DFT results

- rhombohedral SnGeSb₂S₅ (No. 160): r2SCAN+rVV10 mean atomic volume 24.2 Å³ per atom
- RbCdYF6 (P312): optB88-vdW mean atomic volume 19.6 Å³ per atom